DFT results

r2SCAN+rVV10 run on wz-AlN:Mg,Mo with 6.25% Mg and 2.08% Mo as percentages of all cation sites, stress-free, one quasi-random Al44Mg3MoN48 cell finished: clamped static relative permittivity perpendicular to the c axis = 8.24, εzz (static, z ∥ c) at constant strain = 10.16
r2SCAN+rVV10 run on wurtzite AlN with Zn on 16.7% of the cation sites and V on 8.33% of the cation sites, stress-free, one quasi-random Al36Zn8V4N48 cell (remark: the gap is narrow, which makes responses unsure) finished: clamped static relative permittivity perpendicular to the c axis = 9.68, εzz (static, z ∥ c) at constant strain = 11.54
DFT-LDA run on wurtzite GaN doped with 33.3% In on the cation sites, (0001) film at -2% biaxial strain, one quasi-random Ga32In16N48 cell (remark: not checked against measurements) finished: clamped static relative permittivity perpendicular to the c axis = 10.49, εzz (static, z ∥ c) at constant strain = 11.80
HSE06 hybrid DFT run on w-AlN:(Mg,O) with Mg substituting 8.33% of cations and O substituting 8.33% of anions, stress-free, one quasi-random Al44Mg4N44O4 cell finished: clamped static relative permittivity perpendicular to the c axis = 7.63, εzz (static, z ∥ c) at constant strain = 9.27